Computed values

## NiSi (nickel monosilicide) (space group Pnma, no. 62), randomly placed interstitial C atoms, concentration of 12.0 per 100 lattice sites, starting from the MLIP-selected site
DFT (PBEsol) results
remark: the interstitials may not be on their most stable site; the lattice partly rebuilt itself on relaxing; a cell changed shape, which a film might not allow
density of states at the Fermi level: 0.32 states/(eV atom)

## gas-phase oxidative addition Ru(cymene) + SiH2Cl2 → Ru(SiH2Cl)(cymene)Cl, cymene: p-cymene
r2SCAN-D4//ωB97X-D3(BJ) (ωB97X-V for some structures) results
remark: the same calculation in ωB97M-V missed its lab check on transition metals' reaction enthalpies
reaction enthalpy at 298 K: -245.2 kJ/mol

## rutile tin(IV) oxide (space group P42/mnm, no. 136), substitutional Si on the Sn site (SiSn), charge +1, spin 1/2, about C2v symmetry, nucleus: O with 1 Si at 1.82 Å and 2 Sn at 2.12 to 2.14 Å, 2.64 Å from the atom with the most spin, mean of 4 alike
HSE06 hybrid DFT results
net p spin on the atom (in its PAW sphere): 0.023 electrons

## tetragonal P4mm BaTiO3(001) ferroelectric capacitor with Cr(001) electrodes under short-circuit boundary conditions, 16 cation planes thick, ending in TiO2 below and BaO above, bcc Cr strained to fit the film, single domain, polarized away from the top interface, reached by spontaneous reversal from the opposite polarity, planes counted from the interface that the polarization points away from
r2SCAN+rVV10 results
remark: not checked against measurements
mean cation Bader charge in cation plane 13: 1.56 e
mean cation Bader charge in cation plane 14: 2.28 e
mean cation Bader charge in cation plane 15: 1.57 e
mean cation Bader charge in cation plane 16: 1.85 e

## t-phase Hf0.5Zr0.5O2 (space group P42/nmc), film constrained in plane to the (001) net of the polar phase, biaxially strained by -1%, own lowest-energy orientation, alloy modeled by one Hf16Zr16O64 SQS
HSE06 on r2SCAN+rVV10 geometries results
remark: not checked against measurements
calculated band gap: 5.96 eV

## beta-trisilicon tetranitride (space group P63/m, no. 176), Li in an interstitial position (Li_{i}), defect charge of +1
HSE06 hybrid DFT results
distance from Li to N (the 6 nearest N): 2.44 Å

## aqueous equilibrium [Bi(C3H4N2)(H2O)7]³⁺ ⇌ [Bi(C3H4N2)(OH)(H2O)5]²⁺ + H2O + H⁺, ligand, in any protonation state: imidazole
ωB97M-V/SMD//B3LYP-D4 with 12 explicit outer waters results
remark: this method missed its lab check; the method's mean absolute error on like measurements is 1.6 log units
pKa at 25 °C: 2.0
standard Gibbs energy of reaction at 25 °C: 11.3 kJ/mol

## splitting of surface-bound CCCC into 2 surface-bound C2 fragments on silicon-terminated TaSi2(10-12)
harmonic transition-state theory on rev-vdW-DF2 results
remark: this method missed its lab check on barriers
log10 of the forward rate constant in s⁻¹ (200 °C): -1.3
log10 of the forward rate constant in s⁻¹ (300 °C): 1.3
log10 of the forward rate constant in s⁻¹ (400 °C): 3.2
log10 of the backward rate constant in s⁻¹ (300 °C, per site at unit coverages): 8.5

## the reaction Si2H6* → 2 SiH3* on Co/Si-terminated CoSi(100)
harmonic transition-state theory on RPBE//rev-vdW-DF2 results
remark: it probably has a faster way to split
log10 of the forward rate constant in s⁻¹ (200 °C): 5.7
log10 of the forward rate constant in s⁻¹ (300 °C): 6.8
log10 of the forward rate constant in s⁻¹ (400 °C): 7.6
log10 of the backward rate constant in s⁻¹ (300 °C, per site at unit coverages): 6.6
log10 of the reaction probability per collision from the gas (300 °C): 0.0

## C in place of one Al atom 1.1 Å below the Al-terminated Al3Ti(110) surface, C relaxes off the site
rev-vdW-DF2 results
remark: this method missed its lab check on pure metals
substitution energy (C taken from gaseous CH4 minus 2 H2, Al returned to solid Al): 3.23 eV
segregation energy (from the like site 4.0 Å deep, negative if this site is favored): 0.10 eV

## HfF4(100) plus one HfF4 unit, reaction HfCl3* + F* → HfFCl3(g) at the added Hf atom (originally bonded to 6 F), 1.52 nm² supercell
ωB97M-V//r2SCAN+rVV10 results
remark: not checked against measurements
desorption energy of the etch product: 1.93 eV

## gas-phase reaction Sb(NEt2)3 + NH3 → Sb(NH2)(NEt2)2 + HNEt2
ωB97M-V//PBE0-D3(BJ) results
remark: not checked against measurements; the barrier from the reactants' complex may be much higher
activation enthalpy at 298 K (one step, from separated reactants): 77.6 kJ/mol
Gibbs energy of activation at 298 K and 1 bar (one step, from separated reactants): 128 kJ/mol
Gibbs energy of activation at 500 K and 1 bar (one step, from separated reactants): 161 kJ/mol
Gibbs energy of activation at 700 K and 1 bar (one step, from separated reactants): 193 kJ/mol

## chlorinated monoclinic HfO2(-111), with 9.2 Cl per nm², reaction Hf(CH3CN)2* + 4 Cl* → Hf vacancy + HfCl4(CH3CN)2(g) at a top Hf atom (originally bonded to 4 O and 3 Cl), 1.31 nm² cell
ωB97M-V//r2SCAN+rVV10 results
remark: not checked against measurements; a state may be metastable; includes the strain of a crowded layer; may include a rearrangement of the surface
desorption energy of the etch product: 2.04 eV

## Ta (space group Im-3m), free-standing 3.98 nm thick (110) film, 17 atomic layers, 300 K, current along [1-1-1]
RPBE on rescaled r2SCAN geometries results
remark: not checked against measurements
ballistic conductance per width (Fermi level shifted by -0.2 eV): 78.7 G₀/nm
ballistic conductance per width (Fermi level shifted by -0.1 eV): 76.7 G₀/nm
ballistic conductance per width (Fermi level shifted by +0.1 eV): 67.4 G₀/nm
ballistic conductance per width (Fermi level shifted by +0.2 eV): 63.6 G₀/nm

## zinc-blende gallium monoarsenide (space group F-43m, no. 216), substitutional Ti on the Ga site (TiGa), net charge +1 per defect, number density 1 x 10^20/cm^3, scattering by free charge carriers excluded
HSE06 (partly with r2SCAN force constants) + T-matrix and Boltzmann transport results
remark: the same calculation in r2SCAN missed its lab check on dopants that give free carriers; the defect's scattering is probably a little low; from a small supercell, whose images affect the defect strongly
lattice thermal conductivity at 300 K (with only the defect's force-constant change): 29.2 W/(m K)

## electron-attachment-induced fragmentation of vapor-phase CF3Br into CF3⁻ and neutral Br
PBE0-D3(BJ)//ωB97X-D3(BJ) results
remark: not checked against measurements
thermochemical threshold energy at 0 K: 1.42 eV

## Cl interstitial in amorphous In-Zn-O (In:Zn = 5:1), at a site where it rests at charge -1 as a chloride ion, with Cl bonded to In at 2.48 Å, Zn at 2.78 Å, In at 2.83 Å, Fermi level at the conduction band minimum, against ½Cl2
DD-PBE0 results
remark: a learned potential made the glass; not checked against measurements; one site in one model
formation energy (charge -1): -1.38 eV

## hydroxylated bixbyite In2O3(111) surface with a bridging OH density of 3.4 nm⁻², reaction O-H* + O-InMe2* → (O)2InMe* + CH4 (later ligand exchange; following O-H* + InMe3 → O-InMe2* + CH4; the grafted In is bonded to one O and one OH of the surface), 1.78 nm² supercell
rev-vdW-DF2//r2SCAN+rVV10 results
remark: r2SCAN+rVV10 missed its lab check on barriers; a lower path may exist
activation barrier: 1.32 eV
reverse barrier (from an intermediate): 0.94 eV

## gaseous CNMe, name: methyl isocyanide
CCSD(T)//ωB97X-D3(BJ) results
vertical ionization energy: 11.30 eV
adiabatic ionization energy: 11.26 eV

## gas-phase dissociative ionization e⁻ + In(C5Me5) → In + C5Me5⁺ + 2 e⁻
PBE0-D3(BJ)//ωB97X-D3(BJ) results
remark: not checked against measurements
thermochemical threshold energy at 0 K: 9.45 eV

## RuGa (space group Pm-3m, no. 221), slip by [001] on (100)
r2SCAN meta-GGA results
remark: not checked against measurements; this method probably overstates the magnetism
unstable stacking fault energy (relaxed only along the normal): 1225 mJ/m²
fraction of the slip at the energy's maximum (relaxed only along the normal): 0.5
greatest restoring stress (relaxed only along the normal): 14.29 GPa

## amorphous In-Ga-Zn oxide (In:Ga:Zn = 1:3:6), O atom (neighbours Zn at 1.97 Å (which has 4 O), Zn at 2.00 Å (4 O), In at 2.03 Å (5 O); 2.81 Å from the defect) at an O vacancy (charge 0; the missing O was bonded to 1 In, 2 Ga and 1 Zn; nearest metals Ga at 1.6 Å, Ga at 1.7 Å, Zn at 1.8 Å, In at 2.8 Å and Ga at 3.2 Å), 1 eV broadening, energy scale calibrated to ZnO's measured peak
LAK with a full core hole on r2SCAN geometries results
remark: such values missed their lab check; a learned potential made the glass
onset of the O K-edge absorption (where the cross-section reaches 0.25 Mb): 530.56 eV
centroid of the O K-edge absorption (over 528 to 548 eV): 538.62 eV
peak energy of the O K-edge absorption (1st of 3 peaks): 533.9 eV
peak energy of the O K-edge absorption (2nd of 3 peaks): 538.2 eV
peak energy of the O K-edge absorption (3rd of 3 peaks): 540.6 eV

## Mg–Ru pair (neutral atoms, isolated), lowest electronic state located, positive if the negative end points away from Ru
scalar-relativistic r2SCAN results
dipole moment (0.5 Å apart): 3.60 D
dipole moment (0.6 Å apart): 3.50 D
dipole moment (0.7 Å apart): 1.37 D
dipole moment (0.8 Å apart): 0.66 D
dipole moment (0.9 Å apart): -1.18 D
dipole moment (1 Å apart): -1.00 D

## reaction Rh(chd)* → Rh(cyclo[CH2CHCHCHCHCH])* + H* on Rh(111), chd: 1,3-cyclohexadiene
harmonic transition-state theory on r2SCAN+rVV10//rev-vdW-DF2 results
remark: the same calculation in rev-vdW-DF2 missed its lab check on barriers; the slab's lower magnetic state isn't used
log10 of the forward rate constant in s⁻¹ (200 °C): 7.5
log10 of the forward rate constant in s⁻¹ (300 °C): 8.3
log10 of the forward rate constant in s⁻¹ (400 °C): 8.8
log10 of the backward rate constant in s⁻¹ (300 °C, per site at unit coverages): 2.3

## W adatom on free-standing 1L 1H-MoS2 with one top-face S atom exchanged for O, saddle-point geometry for through-sheet diffusion
r2SCAN+rVV10 results
height above the sheet's mid-plane: -0.66 Å
Bader charge of W: 1.46 e
Hirshfeld moment of W: 0.06 μB
net spin moment: 0 μB
shortest W-O distance: 1.98 Å
shortest W-S distance: 2.28 Å

## Y-doped wurtzite Al0.75Sc0.25N with Y on 8.33% of cation sites, biaxially strained (-2%) (0001) film, single Al32Sc12Y4N48 SQS, coherent polarization reversal through the layered hexagonal phase
r2SCAN meta-GGA results
spontaneous polarization (half the charge switched along c): 121.2 μC/cm²

## elementary step CNH2* → NH2* + C* on CoSi2(111) with Si termination
harmonic transition-state theory on rev-vdW-DF2 results
remark: this method missed its lab check on barriers
log10 of the forward rate constant in s⁻¹ (200 °C): -3.2
log10 of the forward rate constant in s⁻¹ (300 °C): -0.4
log10 of the forward rate constant in s⁻¹ (400 °C): 1.6

## the gas-phase dissociation RuCl2(CO)⁻ → RuCl2⁻ + CO
ωB97M-V//ωB97X-D3(BJ) results
remark: not checked against measurements
dissociation energy at 0 K: 1.54 eV

## BN* → B* + N* on Al/Sc-terminated Al3Sc(111)
rev-vdW-DF2 results
remark: the surface itself rearranges
B-N distance in the transition state (breaking bond): 2.23 Å
magnitude of the transition state's imaginary frequency (rigid slab): 160 cm-1
net Bader charge on the adsorbate in the transition state: -3.94 e
zero-point correction to the forward barrier: -0.06 eV

## isolated Ni atom on a suspended pristine 1T-PtS2 monolayer, as adsorbed, periodic sheet model with 48 atoms
HSE06+rVV10 on r2SCAN+rVV10 geometries results
highest filled level relative to the vacuum (on the atom's side): -5.87 eV
lowest empty level relative to the vacuum (on the atom's side): -4.49 eV

## amorphous SiO2 surface bearing 4.1 OH groups per nm², reaction O-H* + HfCpCl3 → O-HfCl3* + CpH (HfCpCl3 = trichloro(cyclopentadienyl)hafnium), surface cell area 1.45 nm²
rev-vdW-DF2//r2SCAN+rVV10 results
remark: not checked against measurements; includes a surface proton's move; one patch of a glass that a learned potential made; the reference surface relaxed to a lower form; the slab has a lower form
reaction energy (from the separated reactants to the adsorbed products): -1.01 eV
reaction energy (from the separated reactants to the separated products): -0.40 eV
desorption energy of the gaseous product: 0.61 eV

## hydrogenated a-Si containing 10 atomic percent hydrogen (represented by H12Si108), reaction Si-Si + HF → Si-F + H-Si of one molecule with one Si-Si bond, for one 2.37 Å bond taken as typical, between an attacked Si with 4 Si nearest neighbours and a leaving Si with 4, at 90°, 96° and 116° to the bond
r2SCAN on r2SCAN+rVV10 geometries results
remark: barely checked against measurements; a learned potential made the glass; some cells of the glass have a lower form; probably about 0.2 eV too low, to judge by coupled cluster on molecules; the highest of 2 saddles
transition-state energy (relative to the free gas and the empty glass): 1.45 eV